Calculated properties

Calculations on a Si atom (in C2H8NSi; bonded to 2 H and N, and to O of the surface) of the adsorbed product of the step O-SiH2(NEt2)* → O-SiH2(NHEt)* + CH2=CH2 (earlier: SiH2(NEt2)2 binds at O-H and loses NEt2 as HNEt2) on (101) surface of α-cristobalite SiO2 with a single-silanol density of 4.9 nm⁻² (adsorbed at an areal density of 0.61/nm²) with r²SCAN ΔSCF on r²SCAN+rVV10 geometries (remark: not checked against measurements; the product may have lower forms) yield a core-level Si 2p3/2 binding-energy shift (relative to Si bonded to 2 H and 2 N in gaseous SiH2(NEt2)2) of 1.37 eV, an initial-state part of the Si 2p3/2 shift (relative to Si bonded to 2 H and 2 N in gaseous SiH2(NEt2)2) of 1.58 eV and a final-state (screening) part of the Si 2p3/2 shift (relative to Si bonded to 2 H and 2 N in gaseous SiH2(NEt2)2) of -0.21 eV.